{"formula": "Al2PtHf6", "sg": "P-62m", "case": "r2SCAN lattice parameters and atomic positions", "xc": "r2SCAN meta-GGA", "ballistic conductance per unit area across the (0001) plane [×10¹⁵ S/m²]": 0.884, "ballistic conductance per unit area across the (10-10) plane [×10¹⁵ S/m²]": 0.233, "ballistic conductance per unit area across the (11-20) plane [×10¹⁵ S/m²]": 0.233, "ballistic conductance per unit area across the (10-11) plane [×10¹⁵ S/m²]": 0.807}
{"formula": "gas-phase reaction SiMe3(OiPr) → SiMe3 + OiPr", "xc": "ωB97M(2)//PBE0-D3(BJ)", "remark": "not checked against measurements", "bond dissociation energy at 298 K (as an enthalpy) [kJ mol⁻¹]": 502.5}
{"formula": "wurtzite GaN", "case": "sodium atom occupying a gallium lattice site, total magnetic moment 1 μB for q = -1 and 0 μB for q = -2", "xc": "HISS", "configuration-coordinate difference ΔQ between the q = -1 and q = -2 equilibrium geometries [amu^½ Å]": 1.78, "maximum atomic displacement between charge states -1 and -2 [Å]": 0.12}
{"formula": "gas-phase reaction TaBr4 → TaBr3 + Br", "xc": "PBE0-D3(BJ)", "remark": "a ground state's spin is unsure", "bond dissociation energy at 298 K (as an enthalpy) [kJ mol⁻¹]": 368.9, "entropy of reaction at 298 K and 1 bar [J/(mol K)]": 148}
{"formula": "bare, unpassivated (100) TiN", "case": "surface Ti atom (bonded to 5 N; 0.2 Å below the surface's top heavy atom; one of 13 alike)", "xc": "r²SCAN ΔSCF on r²SCAN+rVV10 geometries", "remark": "its lab check passed, but had no case like this; its calibration, in a metal, may not carry over", "E_B(Ti 2p3/2) (E_F = 0, calibrated to one experimental line) [eV]": 454.80}
{"formula": "the gas-phase reaction SnMe3(OCH2CF3) → SnMe3 + OCH2CF3", "xc": "a collision-limit estimate on r²SCAN-D4//PBE0-D3(BJ)", "remark": "not checked against measurements", "common logarithm of an upper bound on the high-pressure-limit rate constant in s⁻¹ at 200 °C": -18.2, "common logarithm of an upper bound on the high-pressure-limit rate constant in s⁻¹ at 300 °C": -11.6, "common logarithm of an upper bound on the high-pressure-limit rate constant in s⁻¹ at 400 °C": -6.9}
{"formula": "MgO", "sg": "Fm-3m", "case": "interstitial O, charge -1, spin 1/2, about D3d symmetry, nucleus: O with 6 Mg at 2.00 to 2.25 Å, 2.47 Å from the atom with the most spin, mean of 6 alike", "xc": "PBEsol on HSE06 geometries", "remark": "this charge is never the stable one", "¹⁷O hyperfine coupling (A_xx + A_yy + A_zz)/3 [MHz]": -8.73, "uniaxial hyperfine constant b of the oxygen-17 nucleus (A∥ = a + 2b) [MHz]": -2.82, "oxygen-17 quadrupole coupling constant (QCC) [MHz]": 1.66, "Voronoi spin population of the atom [electrons]": 0.016}
{"formula": "the gas-phase reaction Cu(P(CH3)3)Cp → Cu(P(CH3)3) + Cp", "xc": "a collision-limit estimate on r²SCAN-D4//PBE0-D3(BJ) with Lindemann falloff", "remark": "not checked against measurements", "log10 of the upper-bound first-order rate constant (s⁻¹) at 300 °C under 100 Pa of N2": -11.8}
{"formula": "gaseous Ir(C2H4)", "case": "name: (ethylene)iridium", "xc": "ωB97M-V//ωB97X-D3(BJ)", "remark": "a ground state's spin is unsure; spin-contaminated", "energy change of the anion on relaxation from the neutral geometry [eV]": -0.03}
{"formula": "TiZrPb2O6", "sg": "R3m", "case": "aluminum atom occupying a titanium lattice site, optimal growth conditions for doping, Al at -6.62 eV and Ti at -8.05 eV on a chemical-potential scale where the pure elements are 0", "xc": "r²SCAN with HSE06 band edges", "remark": "not checked against measurements", "energy of formation for net charge +1 with the electron chemical potential at the VBM [eV]": 1.75, "energy of formation for net charge -1 with the electron chemical potential at the VBM [eV]": 1.97, "midgap formation energy [eV]": 0.03}
{"formula": "amorphous SiO2 with 4.1×10¹⁴ OH/cm²", "case": "MoCl5 adsorbed on a full inhibitor layer of butylphosphonic acid (bound by BuPO3H2 + OH* → PC4H10O3* + H2O; 3.4 per nm²), 1.45 nm² periodic slab model", "xc": "r²SCAN+rVV10", "remark": "not checked against measurements; one patch of a glass that a learned potential made; the slab has a lower form", "non-dissociative adsorption energy (negative if bound) [eV]": -0.80}
{"formula": "the reaction AlCl2I* → AlClI* + Cl* on Al/Rh-terminated RhAl(110)", "xc": "optB88-vdW//rev-vdW-DF2", "remark": "the same calculation in rev-vdW-DF2 missed its lab check; a pose with a barely broken bond is lower; the saddle has no imaginary mode on a rigid slab; the top lies below the separated reactants or products", "reaction barrier measured from the adsorbed reactant [eV]": 0.04}
{"formula": "asymmetric 43.1° grain boundary (3 -15 5)/(13 -9 3) (Σ37) in bcc Mo", "xc": "PBEsol + Landauer transport", "remark": "the same calculation in r2SCAN missed its lab check", "areal resistance [fΩ m²]": 0.979, "1 − T̄ for electrons incident from the (3 -15 5) grain (T̄ = mean transmission probability) [%]": 55.5, "1 − T̄ for electrons incident from the (13 -9 3) grain (T̄ = mean transmission probability) [%]": 54.3, "ballistic Landauer conductance per unit area [×10¹⁵ S/m²]": 0.5603}
{"formula": "the reaction CH4* → CH3* + H* on Ru(0001) precovered with 6.9 CH3 per nm²", "case": "1.02 nm² cell", "xc": "harmonic transition-state theory on RPBE//rev-vdW-DF2", "log10 k_b (s⁻¹ per site, unit coverages) at 300 °C": 9.1, "common logarithm of the reaction probability per surface collision from the gas phase at 300 °C, layer blocking not included": -13.5}
{"formula": "the Σ53 (6-41)[11-2] symmetric tilt grain boundary in bcc W", "xc": "r2SCAN meta-GGA", "remark": "not checked against measurements", "reversible work of separation into plain, relaxed crystal faces [J/m2]": 4.88, "single-crystal cleavage work parallel to the boundary planes [J/m2]": 7.74}
{"formula": "amorphous InGaZnO4 (a-InGaZnO4)", "case": "O atom (bonded to 1 In, 1 Ga and 1 Zn; 3.19 Å from the defect) at an O vacancy holding one H (charge -1; as H on metal; the missing O was bonded to 2 In and 2 Zn; nearest metals In at 2.0 Å, Zn at 2.0 Å, In at 2.5 Å, Zn at 2.8 Å and Ga at 3.6 Å)", "xc": "r2SCAN meta-GGA", "remark": "such values missed their lab check; a learned potential made the glass; it may ionize in a larger cell; metals trap two of the electrons, and in HSE06 such forms are almost never as stable as charge +1", "C_Q(¹⁷O) [MHz]": 4.98, "quadrupolar asymmetry": 0.79}